Computed values

Task: estimate the r2SCAN+rVV10 result for the reaction Ga* + 3 F* + 3 Zn(C2H5)2(g) → Ga(C2H5)3(g) + 3 ZnF(C2H5)(g) at the added Ga atom (originally bonded to 6 F) on GaF3(01-12) slab with one more GaF3 unit (2.01 nm² supercell) (remark: this method missed its lab check on which materials etch).
Answer: overall reaction energy per atom removed 2.25 eV

Q: What does LAK on r2SCAN geometries give for heavily tantalum-doped β-Ga2O3 (C2/m) with dopants occupying 4.17% of the gallium sites (1.6×10²¹ atoms/cm³) (periodic supercell, dopant charge state q = 0, site next to 6 O, undoped r2SCAN cell parameters, site point group m, SOC not included) (remark: not checked against measurements)?
A: The mean energy of the 2nd-lowest spin-majority Ta d-like level in the CB above the VB edge is 5.00 eV, the minimum energy of the second-lowest majority-spin Ta d band within the conduction band, measured from the valence-band edge is 4.86 eV, the upper edge of the second-lowest majority-spin Ta d resonance in the conduction band relative to the VBM is 5.25 eV, the filling of the second-lowest majority-spin Ta d level in the conduction band is 0.0 % and the fraction of the second-lowest majority-spin Ta d conduction-band state localized on Ta is 72 %.

Task: estimate the r2SCAN+rVV10 on rescaled r2SCAN geometries result for H trapped at a vacancy of Ti in Ti3SiC2 in P63/mmc (the lowest of the inequivalent Ti sites) (remark: not checked against measurements; the lone vacancy reconstructs, with one Si atom moved from its own site to a site of Ti).
Answer: common logarithm of the vacancy content per matrix atom that puts half of the H in H–vacancy complexes at 100 °C -17.7, common logarithm of the vacancy content per matrix atom that puts half of the H in H–vacancy complexes at 400 °C -9.8 and common logarithm of the vacancy content per matrix atom that puts half of the H in H–vacancy complexes at 800 °C -6.1

Task: estimate the HSE06 on r2SCAN geometries result for an O atom (bonded to 3 Ga; 2.57 Å from the defect) at an O vacancy holding one H (charge +1; as H on metal; the missing O was bonded to 3 Ga; nearest metals Ga at 1.8 Å, Ga at 2.2 Å, Ga at 2.3 Å, Ga at 3.1 Å and Ga at 3.6 Å) in Ga2O3 in the amorphous phase (remark: such values missed their lab check; a learned potential made the glass).
Answer: NQCC C_Q for ¹⁷O 5.80 MHz

Q: What does r2SCAN ΔSCF on r2SCAN+rVV10 geometries give for a surface Y atom (bonded to 5 O, and to 2 O of the adsorbate; 1.1 Å below the adsorbate-free surface's top heavy atom) beside reacted acetylacetone (enol) (split into C5H7O2 (on Y) and H (on O)) on bare bixbyite Y2O3(111) (coverage 0.52 per nm²) (remark: its lab check passed, but had no case like this; its calibration, in a metal, may not carry over; other products may be lower; less sure for a transition metal in a compound)?
A: The Y 3d5/2 binding energy (referenced to the vacuum level of the adsorbate-free surface, calibrated to one measured line) is 161.10 eV.

Task: estimate the HSE06//r2SCAN+rVV10 result for the reaction 1/2 F2(g) → F(surface) on GaN (10-10) surface, bare before adsorption, with 8.1 × 10¹⁴ F atoms/cm² adsorbed (0.99 nm² supercell) (remark: not checked against measurements; a rebuilt layer, which a real surface needn't reach).
Answer: integral reaction energy at this coverage, averaged from zero coverage -3.44 eV and mean energy change of the reaction on going from 6.1 nm⁻² to this coverage -3.98 eV

Q: What does PBEsol (partly with r2SCAN force constants) + T-matrix and Boltzmann transport give for C-site Re (Re_C) in 4H-silicon carbide in P63mc (4H structure, rhenium relaxes away from the quasi-cubic carbon site, net charge +3, 1 × 10^20 defects/cm^3, ignoring scattering by free carriers, mean over all directions) (remark: the same calculation in r2SCAN missed its lab check on dopants that give free carriers; the defect's scattering is probably a little low; from a small supercell, whose images affect the defect strongly)?
A: The lattice thermal conductivity at 300 K with a boundary scattering length of 20 nm is 19.5 W m-1 K-1, the lattice thermal conductivity at 300 K with a boundary scattering length of 100 nm is 33.5 W m-1 K-1 and the lattice thermal conductivity at 300 K with a boundary scattering length of 1000 nm is 46.2 W m-1 K-1.

Task: estimate the PBE0-D4//rev-vdW-DF2 result for solid Re(Me)4O (molecular solid crystallizing in C2/c, primitive cell containing 2 formula units) (remark: the same calculation in rev-vdW-DF2 missed its lab check on differences between like compounds; melting and decomposition are ignored; this method overstates metal-organics' vapor pressures, on average over tenfold).
Answer: log10 of the vapor pressure in Pa at -50 °C -1.8, log10 of the vapor pressure in Pa at 0 °C 1.3, log10 of the vapor pressure in Pa at 25 °C 2.4, log10 of the vapor pressure in Pa at 50 °C 3.3 and T_sub(P_vap = 1 Torr) 292 K